Crystal  System  Functional  Remark  Result
aqueous cleavage of the Si-O bond of SiF-O at a corner of the cage Si4O6, whose other corners bear H (a cluster model of SiO2) by water (helped by H3PO4)  1 M etchant, 3 more waters treated explicitly, associative channel  LC-ωPBE-D3(BJ)/SMD//B3LYP-D4  this method missed its lab check  Gibbs energy change ΔG for forming the prereaction complex from the separated reactants at 25 °C 23.6 kJ/mol; ΔG‡(TS1) vs. separated reactants (Si–O formation, 25 °C) 33.8 kJ/mol; relative free energy ΔG of the adduct IM1 at 25 °C (separated reactants taken as zero) 18.4 kJ/mol; ΔG(TS2, 2 H transfers) vs. separated reactants at 25 °C 31.9 kJ/mol; G(INT2, adduct) − G(separated reactants) at 25 °C 20.4 kJ/mol; relative Gibbs energy of TS3 (Si-O scission and H transfer, 25 °C, separated reactants = 0) 22.1 kJ/mol
aqueous-phase rupture of the Hf–N linkage in HfF$_{3}$-NH$_{2}$, a molecular model of surface-oxidised hafnium nitride, by H$_{2}$O$_{2}$ whose O–O bond stays unbroken  3 added explicit waters, c(etchant) = 1 mol/L, via initial addition of the new group to the metal  ωB97M-V/SMD//B3LYP-D4  this method missed its lab check; includes the metal's uptake of water; the metal may hold too few waters  Gibbs energy change ΔG for forming the prereaction complex from the separated reactants at 25 °C -151.4 kJ/mol; ΔG‡(TS1) vs. separated reactants (Hf–O formation, 25 °C) -128.4 kJ/mol; free energy of intermediate 1 (bond not yet cleaved, new ligand other than water bound to the metal) at 25 °C with respect to the separated reactants -136.8 kJ/mol; ΔG(TS2, 3 H transfers) vs. separated reactants at 25 °C -121.4 kJ/mol; relative free energy of the bond-intact second intermediate bearing a new non-aqua ligand on the metal (25 °C, sum of isolated reactants set to zero) -164.5 kJ/mol; relative Gibbs energy of TS3 (Hf-N scission and H transfer, 25 °C, separated reactants = 0) -122.2 kJ/mol